Computed values

Q: What does GGA-PBEsol give for Ru diffusion along the coincidence-site-lattice interface between Rh(111) and Ta-terminated WC-structured TaN(0001) (16:13 surface unit cells, twist angle 13.9°, in-plane strain in TaN of 1.5% and 1.5%) (remark: the same calculation in r2SCAN missed its lab check; an idealized interface)?
A: The Em of the Ru–vacancy complex on Rh sites, ∥ [-101] is 1.89 eV and the Em of the Ru–vacancy complex on Rh sites, ∥ [1-21] is 1.89 eV.